First-principles data

crystal, symmetry, system, method, remark, isotropic ⁷³Ge hyperfine coupling a [MHz], axial ⁷³Ge hyperfine coupling b (A∥ = a + 2b) [MHz]
diamond-cubic germanium, Fd-3m, "Tiᵢ, at the measured lattice, charge +1, spin 3/2, about Td symmetry, nucleus: Ge with 4 Ge at 2.44 to 2.52 Å and 1 Ti at 2.88 Å, 2.88 Å from the atom with the most spin, mean of 6 alike", PBEsol on HSE06 geometries, the isotropic part lacks core polarization, 0.15, -1.36